formula & space group & system & functional & remark & result \\
\hline
CHCHCCH on Rh(100) & - & - & r2SCAN+rVV10//rev-vdW-DF2 & the same calculation in rev-vdW-DF2 missed its lab check & E$_{form}$ using CH$_4$ gas and H$_2$ gas as references 3.46 eV \\
R3m InGaZnO$_4$ with 11.1% of the Ga atoms replaced by Sb (1.4×10²¹ cm⁻³) & - & layered Ga/Zn ordering, periodically repeated neutral impurities of C$_s$ symmetry, r2SCAN lattice of the pure host crystal, spin-orbit coupling not included & HSE06 on r2SCAN geometries & not checked against measurements; another form is close in energy, and other methods may prefer it & calculated bandgap from the top of the filled bands to the bottom of the empty bands in the doped cell, on the sampled k-mesh 1.478 eV \\
elementary step CH$_3$OH* → CH$_3$O* + H* on PF$_3$-covered Ir(111) with 2.9 preadsorbed PF$_3$ per nm² & - & surface cell area 1.03 nm² & rev-vdW-DF2 & this method missed its lab check on clean surfaces' barriers; any barrier to entering the layer is left out & transition-state energy referenced to the vapour-phase reactant 0.05 eV \\
rearranged form of bare β-Si3N4(0001) & - & recoil ejection of Si from the surface, kick along the outward normal to the Si atom, which has 4 Si-N bonds to the surface and lies 0.61 Å below the highest atom, 1.50 nm² cell at 0 K, one trajectory after a recoil of 19.68 eV & r2SCAN molecular dynamics & - & net potential-energy increase ΔE$_p$ after 4.74 fs 2.56 eV; net potential-energy increase ΔE$_p$ after 9.93 fs 4.82 eV; net potential-energy increase ΔE$_p$ after 14.57 fs 6.73 eV; net potential-energy increase ΔE$_p$ after 20.62 fs 8.89 eV; net potential-energy increase ΔE$_p$ after 27.5 fs 11.19 eV; net potential-energy increase ΔE$_p$ after 34.11 fs 12.30 eV \\
CuAu-I ordered In$_{0.5}$Ga$_{0.5}$As & P$\bar{4}$m2 & tellurium-carbon pair (Te$_{As}$–C$_{As}$), ordered alloy, lowest-energy configuration for each charge state & HSE06 & not checked against measurements & P$_{min}$ (q = 0), lowest principal value of the elastic dipole tensor P$_{ij}$ (P > 0 for expansion) -7.3 eV; median of the three elastic dipole tensor eigenvalues for the defect with charge 0 (positive when the crystal tends to expand) -6.7 eV; elastic dipole tensor, max. principal value (q = 0, > 0 for expansion) -5.8 eV \\
pristine TiN (100) facet & - & Si atom (bonded to 4 Br, and to N of the surface) of intact adsorbed SiBr4, θ = 0.86 nm⁻² & PBEsol ΔSCF on r2SCAN+rVV10 geometries & its lab check passed, but had no case like this; partly dissociated, with a bond stretched by over 18%; at best metastable, as a reacted form is lower & Si 2p3/2 binding energy (referenced to the Fermi level, calibrated to one measured line) 100.93 eV \\
an O vacancy with added N near the interface of amorphous Al2O3 on amorphous InGaZnO4 & - & 0.6 Å into the amorphous Al2O3 from interface 1 & r²SCAN & one site in one model; one charge is only metastable; the passivant doesn't stay bonded at the defect; the defect moves or rebonds away from this site; includes a wider rearrangement of the stack; its depth differs with its charge; the same calculation in HSE06 missed its lab check & +4/+3 CTL referenced to the VBM of amorphous InGaZnO$_4$ 1.82 eV \\
reactant complex of the gas-phase oxidative addition TaHCp2 + SiH4 → TaH2(SiH3)Cp2 & - & triplet multiplicity & ωB97X-D3(BJ) & - & S − S(separated reactants) at 298 K and 1 bar -111.4 J/(mol K); total Hirshfeld charge of the reactant 1 fragment 0.06 e; spin density summed over the first reactant's atoms 1.96 \\
amorphous indium gallium zinc oxide with an atomic ratio of In:Ga:Zn = 2:3:1 & - & O atom (of a hydroxyl; neighbours Ga at 1.83 Å (which has 4 O), In at 2.15 Å (6 O); H at 1.043 Å; 1.04 Å from the defect) at interstitial H (charge -1; as a hydroxyl; nearest metals Ga at 2.4 Å, Ga at 2.5 Å, In at 2.6 Å, Ga at 2.8 Å and In at 3.2 Å) & r²SCAN & such values missed their lab check; a learned potential made the glass; the structure isn't a minimum in HSE06; metals trap two of the electrons, and in HSE06 such forms are almost never as stable as charge +1 & ¹⁷O quadrupolar coupling constant C_Q 6.50 MHz; electric field gradient asymmetry parameter 0.24 \\
zinc-blende cadmium telluride & F$\bar{4}$3m & substitutional hafnium on the cadmium site (Hf$_{Cd}$) & r2SCAN+rVV10 & - & Q$_{Bader}$(Hf), q = +2 1.83 e \\
Si substituting for Mo at the coincidence interface of tetragonal MoSi2(110) with Ru(0001) & - & one antisite atom per 1.24 nm², matched at 7:19 surface cells, rotated by 4.2°, Ru strained by 1.6% and 1.3% & r²SCAN & not checked against measurements; an idealized interface, with no sites tried inside the Ru; a lower structure may exist; a lower, rearranged form isn't counted; the conductor would break within itself first & free-surface segregation energy from a substitutional site in bulk MoSi2 (negative if bound) (antisite atom on the Ru fracture surface) -5.23 eV \\
hafnium silicate (HfSiO$_4$) & I4$_1$/amd & silicon-silicon pair (Si$_{Hf}$–Si$_{Hf}$), charge +1, spin 1/2, about C1 symmetry, nucleus: Si with 4 O at 1.59 to 1.68 Å, part of the defect, 3.97 Å from the atom with the most spin & r2SCAN on HSE06 geometries & - & atomic spin population (Voronoi partitioning) 0.000 electrons \\
gas-phase ligand-exchange reaction W(CH3)6 + AlCl3 → W(CH3)5Cl + Al(CH3)Cl2 & - & - & PBE0-D3(BJ)//ωB97X-D3(BJ) & not checked against measurements & reaction enthalpy ΔH$_r$ (298 K) -20.0 kJ mol⁻¹ \\
Ta(OH)$_3$Cl$_2$ + H$_2$O → Ta(OH)$_4$Cl + HCl (gas-phase protonolysis) & - & - & ωB97M-V//ωB97X-D3(BJ) & this method missed its lab check on activation energies; the saddle lies below the separated products & activation enthalpy at 298 K relative to the separated reactants on the singlet surface 1.5 kJ mol⁻¹ \\
amorphous Ga-Zn-O with Ga:Zn = 5:1 & - & O atom (bonded to 3 Ga; 1.56 Å from the defect) at an O vacancy holding two H (charge +2; as one H on metal and a hydroxyl; the missing O was bonded to 3 Ga; nearest metals Ga at 1.8 Å, Ga at 1.8 Å, Ga at 2.5 Å, Ga at 3.3 Å and Ga at 3.4 Å) & LAK on r2SCAN geometries & such values missed their lab check; a learned potential made the glass; the sign means little, as η is near 1 & ¹⁷O quadrupolar coupling constant C_Q 3.31 MHz \\
ordered In$_{0.25}$Al$_{0.75}$P & P$\bar{4}$3m & substitutional yttrium on the indium site (Y$_{In}$), chemically ordered alloy, growth conditions giving the lowest formation energy, Δμ(Y) = -3 eV, Δμ(In) = 0 eV with respect to elemental Y and In & r2SCAN with HSE06 band edges & the defect may not keep this charge in a larger cell; not checked against measurements & charge-state +1 formation energy (E$_F$ at the VB maximum) 2.49 eV; charge-state -1 formation energy (E$_F$ at the VB maximum) 4.92 eV \\
amorphous In-Ga-Zn oxide (In:Ga:Zn = 3:1:1) & - & In atom (bonded to 6 O; 2.88 Å from the defect) at an O vacancy holding two H (charge 0; as two H on metals; the missing O was bonded to 4 In; nearest metals In at 2.1 Å, In at 2.2 Å, In at 2.4 Å, In at 2.6 Å and In at 3.8 Å) & LAK on r2SCAN geometries & such values missed their lab check, which had only other elements; a learned potential made the glass; the structure isn't a minimum in HSE06 & C_Q(¹¹⁵In) 227 MHz \\
reaction Zr(CH3O)(MeCp)2(CH3)* → Zr(cyclo[C(CH3)CHCCHCH])(CH3O)(MeCp)(CH3)* + H* on Al-terminated D023-ZrAl3(110) & - & - & rev-vdW-DF2 & - & C-H bond length in the transition state (breaking bond) 1.44 angstrom; magnitude of the imaginary frequency at the transition state in the rigid-slab approximation 1179 cm^-1; Bader charge on the adsorbate in the transition state (net) -1.14 e; ZPE difference between transition state and initial state -0.19 eV \\
hydroxylated (101) surface of α-cristobalite SiO$_2$, 4.9 OH nm⁻², all single silanols & - & reaction O-VO(OiPr)2* + H → O-VO(OiPr)* + iPrOH (ligand's removal by a hydrogen atom; following O-H* + VO(OiPr)3 → O-VO(OiPr)2* + iPrOH; the grafted V is bonded to one O of the surface), 1.63 nm² surface cell & ωB97M-V//r2SCAN+rVV10 with a CCSD(T) cluster correction & not checked against measurements & energy required to desorb the gaseous product 1.26 eV \\
a shorted capacitor of polar (Pca21) HfO2 (001) between Mo(110) electrodes & - & 8 cation planes thick, bcc Mo strained to fit the film, abrupt single-domain model, polarization counted from cubic fluorite, with 1/2 O removed and 1/2 N added for each outermost cation at its top interface, polarized away from the top interface & r2SCAN+rVV10 & not checked against measurements & out-of-plane polarisation at the film centre normalised to the bulk value 103 % \\
aqueous oxidation of the Si-H bond of Si(SiH3)(CH3)(OH)-H (a cluster model of silicon with carbon) by peracetic acid & - & reactants plus 3 explicit H2O, etchant conc. 1 M, multistep oxidative route & LC-ωPBE-D3(BJ)/SMD//B3LYP-D4 & this method missed its lab check & relative free energy ΔG of the adduct IM1 at 25 °C (separated reactants taken as zero) 84.5 kJ mol⁻¹; second-intermediate free energy referenced to the free reactants (adduct, 25 °C) 44.5 kJ mol⁻¹; Gibbs energy of the third transition state relative to the separated reactants (H-O forms, Si-H breaks, O-O breaks and H transfer, 25 °C) 126.1 kJ/mol \\
TiO$_2$ (anatase, 16 f.u.) with Dy on 1 of the Ti sites and 1 H in interstitial positions & - & stress-free P1 structure, lowest-energy arrangement identified, parent anatase axes, a ≤ b & LDA & not checked against measurements; functionals disagree on whether it's polar; the cell is polar, so this may be a frozen ferroelectric's response; includes local shifts around the defects & point-charge polarization with formal ionic charges 1.3 μC cm⁻² \\
gas-phase conversion of Ti(CH$_3$)Cl$_3$ to Ti(SiCl$_3$)(CH$_3$)Cl$_2$ via silylation by Si$_2$Cl$_6$ with release of SiCl$_4$ & - & - & PW6B95-D3(BJ)//ωB97X-D3(BJ) & not checked against measurements & reaction enthalpy ΔH$_r$ (298 K) 85.1 kJ mol⁻¹ \\
t-ZrO$_2$ (001) slab in vacuum (P42/nmc, 6 cation layers) & - & indices referred to a 3.6 × 3.6 × 5.2 Å cell, 1 O adsorbed as peroxide per 26 Å² surface cell on each side & PBEsol on r2SCAN+rVV10 geometries & not checked against measurements; the bare film is only metastable & adsorption energy per O atom as peroxide, relative to the bare film and O$_2$ (negative if favorable) -0.120 eV \\